DFT results

O vacancy with added 2 F near the interface of SiO2 on Si0.75Ge0.25(110) strained to Si, a-SiO2 side of interface 1, d = 0.3 Å by r2SCAN meta-GGA (remark: one site in one model; shallow levels aren't counted) => stable charge state q for E_F anywhere in the Si0.75Ge0.25 band gap 0.00 e